Calculated properties

Task: estimate the PET-MAD-S 1.6 (machine-learned potential) result for rhombohedral Be2S4SeZn3 [R3m] (+2.4% [11-20] uniaxial strain, lateral dimensions fixed).
Answer: energy relative to the unstrained structure 4.168 meV/atom and uniaxial stress (tension positive) 3.022 GPa

Task: estimate the PBEsol result for tetragonal tungstic oxide [P4/ncc] (uniaxially strained by -1.5% along [110]).
Answer: energy relative to the unstrained structure 2.435 meV/atom and uniaxial stress (tension positive) -3.458 GPa

Task: estimate the MACE-MPA-0 (machine-learned potential) result for Na2Ti2Sb2O [I4/mmm] (+2.4% biaxial strain in the (001) plane).
Answer: energy relative to the unstrained structure 9.848 meV/atom and average in-plane stress (tensile positive) 3.054 GPa

Q: What does LDA give for tetragonal lithium zinc thiophosphate [I-4] (under biaxial strain of -4.5% in the (001) plane, other dimensions fixed)?
A: The energy relative to the unstrained structure is 21.72 meV/atom and the average in-plane stress (tensile positive) is -4.314 GPa.

Q: What does r²SCAN give for MoB-type tungsten monoboride (-3% [110] uniaxial strain, lateral dimensions fixed)?
A: The energy relative to the unstrained structure is 22.07 meV/atom and the uniaxial stress (tension positive) is -23.33 GPa.

Q: What does rigid-ion Morse (force field) give for monoclinic O8SiSn3 [C2/m] (-0.5% equibiaxial strain in (001))?
A: The energy relative to the unstrained structure is 0.629 meV/atom and the average in-plane stress (tensile positive) is -1.837 GPa.

Q: What does PBEsol give for Ga5As3Sb2 [Cm] (-3.6% biaxial strain in the (001) plane)?
A: The energy relative to the unstrained structure is 25.35 meV/atom and the average in-plane stress (tensile positive) is -4.594 GPa.

Task: estimate the PBE result for In4TeSe2S [Fmm2] (-2% biaxial strain in the (001) plane).
Answer: energy relative to the unstrained structure 4.041 meV/atom and average in-plane stress (tensile positive) -1.105 GPa